DFT results

Cd₃Ni₃S₄ [Pm] by DFT-PBEsol (remark: doubtful) → density of states within about 0.4 eV of the Fermi level 0.376 states/eV per atom
ZrSc [P3m1] by DFT-PBE → density of states within about 0.4 eV of the Fermi level 1.406 states/eV per atom
Pt₃Te₂Se₄ [C2/m] by vdW-DF-C09 → density of states within about 0.4 eV of the Fermi level 0.321 states/eV per atom
MoTaS₄ [P-6m2] by DFT (LDA) → density of states within about 0.4 eV of the Fermi level 0.336 states/eV per atom
ordered Ga₁.₅Al₀.₅AsBi [Pm] by WC → density of states within about 0.4 eV of the Fermi level 0.115 states/eV per atom
ordered Al₀.₅Ga₀.₅As [P4/mmm] by DFT-PBEsol → density of states within about 0.4 eV of the Fermi level 0.442 states/eV per atom
Ta₄ZrC₅ [R-3m] by vdW-DF-C09 → density of states within about 0.4 eV of the Fermi level 0.289 states/eV per atom
Nb₂CSn MAX phase, neutral Cᵢ defect, 32-atom cell by DFT (r2SCAN) → density of states within about 0.4 eV of the Fermi level 0.475 states/eV per atom
C54 titanium disilicide [Fddd], In_Si defect, under +2.4% of biaxial strain in the (001) plane, 1 in 24 by DFT (LDA) → density of states within about 0.4 eV of the Fermi level 0.400 states/eV per atom
zirconium diphosphide [Pnma] by DFT-PBE → density of states within about 0.4 eV of the Fermi level 0.172 states/eV per atom
WNbSe₂Te₂ [P-6m2], Sb_W defect, 1 in 4 by rev-vdW-DF2 → density of states within about 0.4 eV of the Fermi level 0.547 states/eV per atom
TiGeSi [C2/c], neutral Ge-on-Ti antisite, 36-atom cell by DFT (r2SCAN) → density of states within about 0.4 eV of the Fermi level 0.386 states/eV per atom
Pt3SeS5 [P3m1] by r2SCAN+rVV10 → density of states within about 0.4 eV of the Fermi level 0.054 states/eV per atom
NiTiSi₂ [Pmmm], under +1.5% of biaxial strain in the (010) plane ({110} on the underlying tetragonal axes) by AM05 → density of states within about 0.4 eV of the Fermi level 0.520 states/eV per atom
ordered Ta₀.₅Nb₀.₅Ru₃ [P4/mmm], neutral Va_Ru defect (next to 4 Nb and 8 Ru), 32-atom cell by DFT-PBEsol → density of states within about 0.4 eV of the Fermi level 1.077 states/eV per atom
Mo₂W [C2/m], Mn_Mo defect (next to 4 Mo and 4 W), 1 in 24 by DFT-PBEsol → density of states within about 0.4 eV of the Fermi level 0.622 states/eV per atom, spin polarisation near the Fermi level 7.06 %, net spin moment of the cell 1.904 μB, largest spin moment on one atom 1.936 μB
HfTaTe4 [P2/m], I substituting for Te (next to 1 Hf and 2 Ta), 6.25% I by rev-vdW-DF2 (remark: doubtful: the cells may differ in a second way, such as a distortion that only some of them made, so their differences needn't come from the stated change) → density of states within about 0.4 eV of the Fermi level 0.528 states/eV per atom
ordered Hf₀.₅Zr₀.₅Se₂ [R-3m] by DFT (r2SCAN) → density of states within about 0.4 eV of the Fermi level 0.241 states/eV per atom
Ge15P [C2/m], far pair by AM05 → density of states within about 0.4 eV of the Fermi level 0.245 states/eV per atom
Ge3Si2C3 [P3m1] by DFT-PBEsol → density of states within about 0.4 eV of the Fermi level 0.193 states/eV per atom
MoTiS₄ [P-6m2] by revTPSS (remark: doubtful) → density of states within about 0.4 eV of the Fermi level 0.215 states/eV per atom
SnTi₂CN₂ [P3m1] by PW91 → density of states within about 0.4 eV of the Fermi level 0.254 states/eV per atom
β-diniobium nitride by DFT-PBE → density of states within about 0.4 eV of the Fermi level 0.429 states/eV per atom
PtPdGe [P1], In_Ge defect (site 1 of 3), 1 in 9 by DFT-PBEsol → density of states within about 0.4 eV of the Fermi level 0.263 states/eV per atom